When divanadium phosphide(100) (space group Pnma) (outermost layer a half-occupied layer of P, subsurface V) is calculated with r2SCAN, the γ_surf is 2.3 J m⁻².
When SrMg2Au(100) (space group Cmcm) (outermost layer SrMg2Au, subsurface SrMg2Au) is calculated with r2SCAN, the γ_surf is 0.8 J m⁻².
We ran r2SCAN on the (100) surface of YbPd (space group Pm-3m) (ending in half a plane of Pd over Yb) and found that its γ_surf is 1.4 J m⁻².
We ran r2SCAN on W10O29(001) (space group P2/m) (outermost layer O, subsurface O, WO, O, O, W, O and O) and found that its γ_surf is 1.1 J m⁻².